Simulation summary

r²SCAN+rVV10 gives B(OEt)3 adsorbed on α-cristobalite SiO2(101) with 4.9 single silanols per nm² (molecular adsorbate, areal density 0.61 nm⁻²) a net QTAIM charge of the adsorbate of 0.07 e and an adsorption-induced change in vacuum level, ΔE_vac of -0.70 eV.
r²SCAN-D4/SMD//B3LYP-D4 gives the aqueous cleavage of the Si-Cl bond of SiH(SiH3)2-Cl (a cluster model of silicon after a halogen's etch) by acid hydrolysis with H3O⁺ (3 further explicit waters, etchant at 1 mol/L, direct path with no adduct) (remark: this method missed its lab check; probably too high, as the hydronium must stay beside the bond) a largest free energy barrier at 25 °C measured from the reactants or any preceding minimum of 105.4 kJ/mol and a log10 of the per-bond transition state theory rate in s⁻¹ at 25 °C in 1 M etchant of -5.7.
ωB97M-V//r²SCAN+rVV10 gives acetic acid adsorbed on Si0.5Ge0.5(100), with OH on each dimer's Si and H on its Ge, on alternate sides of the row (coverage 0.82 per nm², intact) (remark: not checked against measurements; one random arrangement of the alloy; at best metastable, as a reacted form is lower in r2SCAN+rVV10) an adsorption energy, defined as E(adsorbate/surface) − E(surface) − E(free adsorbate) of -0.87 eV.
DD-r²SCAN predicts that substitutional Mn on the Ga site (Mn_Ga) in monoclinic Ga2O3 (Ga site type: 6 × O at mean 2.00 Å, spin polarization 3 μB at q = +1 and 4 μB at q = 0) (remark: such values missed their lab check) has a vertical photoluminescence energy for electron capture at charge +1 of 1.64 eV and a vertical absorption energy for exciting an electron from the defect at charge 0 to the conduction band of 4.33 eV.
CCSD(T)//ωB97X-D3(BJ) gives the gas-phase ion-pair formation e⁻ + Ga(NHMe) → Ga⁺ + NHMe⁻ + e⁻ (remark: not checked against measurements) a thermochemical threshold at 0 K of 8.93 eV.
rev-vdW-DF2 predicts that outward diffusion of N at the Si-terminated IrSi(011) surface (axes b < a < c, 1.3 N atoms/nm², from its most stable site 2.15 to 4.3 Å deep to that up to 2.15 Å deep) (remark: not checked against measurements; a whole plane shifted sideways, so it may depend on the slab's size) has an overall energy barrier without zero-point correction of 1.32 eV, a ZPE-corrected barrier minus uncorrected barrier of -0.03 eV and a pre-exponential factor at 300 °C of 8.7e+12 s⁻¹.
transition-state theory on CCSD(T)//PBE0-D3(BJ) predicts that the gas-phase reaction SiMe3(NC4H8) + HF → SiMe3F + pyrrolidine (NC4H8: pyrrolidino) (remark: not checked against measurements; the barrier from the reactants' complex may be much higher) has a log10(k_obs/s⁻¹) under pseudo-first-order conditions, 100 Pa co-reactant, 200 °C of 0.1, a log10(k_obs/s⁻¹) under pseudo-first-order conditions, 100 Pa co-reactant, 300 °C of 0.4 and a log10(k_obs/s⁻¹) under pseudo-first-order conditions, 100 Pa co-reactant, 400 °C of 0.7.
DD-r²SCAN + one-dimensional multiphonon theory with HSE06 coupling predicts that Ir in an interstitial position (Ir_i) in β-Si3N4 (spin magnetic moments of 1 and 0 μB in charge states -2 and -3, respectively, metastable in charge state -2) (remark: one charge is never the lowest (negative U); the repulsion is overstated; depends on where the coupling is taken; such values missed their lab check badly, and real capture can be far faster) has an electron capture cross section by direct multiphonon emission at 300 K for the defect in charge state -2 of 1e-23 cm².
hybrid DFT (HSE06) predicts that N in an interstitial position (N_i) in HfZrO4 [Pc] (polar orthorhombic phase, Hf and Zr in alternate (001) planes, charge -2, spin 1/2, about C1 symmetry, nucleus: Hf with 7 O at 2.06 to 2.35 Å and 1 N at 2.46 Å, 2.46 Å from the atom with the most spin) (remark: this charge is never the stable one) has an atomic spin population (Voronoi partitioning) of 0.034 electrons, an integrated s spin density inside the atomic PAW sphere of 0.001 electrons, a p-projected spin magnetization within the atom's PAW sphere of 0.003 electrons and a d-orbital spin population in the atom's PAW sphere of 0.024 electrons.
PBE0-D3(BJ)/SMD//B3LYP-D4 predicts that the aqueous cleavage of the Ge-Ge bond of GeH(GeH3)(OH)-GeH3 (a cluster model of germanium) by OH⁻ (3 further explicit waters, etchant at 1 mol/L, associative path) (remark: this method missed its lab check; the change with temperature is unreliable; ωB97M-V's barriers for Ge and SiGe are far above those from measured etch rates) has a log10 of the per-bond transition state theory rate in s⁻¹ at 80 °C in 1 M etchant of 0.1.
optB88-vdW//rev-vdW-DF2 gives the reaction Mo(PhEt)2* → Mo(cyclo[C(CHCH3)CHCHCHCHCH])(PhEt)* + H* on Mo(110) precovered with 4.6 H per nm² (1.75 nm² cell, PhEt: ethylbenzene) (remark: the same calculation in rev-vdW-DF2 missed its lab check on clean surfaces' barriers) an activation energy from the adsorbed reactant of 0.31 eV and a TS energy shift, covered minus clean surface, gas-referenced of 0.10 eV.
DFT (r2SCAN) predicts that Br-doped ZnO (P63mc, 2.78% of O sites substituted, 1.2×10²¹ cm⁻³) (neutral dopants in a periodic supercell, undoped r2SCAN lattice parameters) (remark: not checked against measurements) has a SOC-induced change in EF − E_CBM (undoped host, rigid-band approximation, same electron concentration) of 0.001 eV.